First-principles data

Formula  Symmetry  System  Functional  Remark  Highest phonon wavenumber at q = 0 (without LO–TO splitting) [cm^-1]
Mg3HgTe4  P-43m  P = 4 GPa  PBEsol+D3  without LO-TO splitting  314